Calculated properties

| compound | space group | functional | magnetic moment [μB/atom] |
|---|---|---|---|
| MnIn4SnS8 | R3m, No. 160 | r²SCAN | 0.35 |
| K6TcF12 | P-1 | r²SCAN | 0.16 |
| C14H20CoCuN4O12 | P-1, No. 2 | r²SCAN+rVV10 | 0.04 |
| NpSb | P4/mmm, No. 123 | r²SCAN+rVV10 | 2.20 |